ScHf2As (Cmcm); DFT (LDA); density of states N(E) averaged over approximately E<sub>F</sub> ± 0.4 eV: 0.826 states/eV per atom
PbSiGe<sub>6</sub>C<sub>2</sub> (Imm2), 1:1 superlattice; DFT-r2SCAN (remark: doubtful); density of states N(E) averaged over approximately E<sub>F</sub> ± 0.4 eV: 0.231 states/eV per atom
TaNbAu6Zn4 (P4/mmm), 2 + 2 superlattice; MACE-MPA-0 (machine-learned potential); volume per atom: 16.6 A^3/atom
Zr<sub>4</sub>IrCu (P4/mmm); TM; density of states N(E) averaged over approximately E<sub>F</sub> ± 0.4 eV: 0.781 states/eV per atom